| formula | space group | theory | remark | calculated band-gap energy [eV] |
|---|---|---|---|---|
| Hg16Cd16O31S | #8 | r2SCANh | - | 1.7 |
| BiAlTeO6 | #149 | DD-RSH-CAM with spin-orbit coupling | - | 4.2 |
| Ca3(TeO3)2Br2 | #12 | HSE06 | - | 4.6 |
| ullmannite-type BiIrSe | - | HSE06 | - | 1.2 |
| quartz-type boron phosphate | #152 | HSE06 | - | 9.4 |
| Pr2InTe | #63 | HSE06 | 4f levels left out | 0.0 |
| K2TeO4 | P21/c | r2SCAN | - | 3.5 |
| SrCa3O4 | I4/mmm | HSE06 | - | 5.1 |
| Sr17Cu18AuP18 | C2 | HSE06 | - | 0.0 |
| SiSe | Cmc21 | optB86b-vdW | - | 0.7 |
| SrMg7Cd8Te8Se8 | P1 | HSEsol | - | 1.9 |
| boron suboxide (B6O) | #166 | HSE06 | - | 2.8 |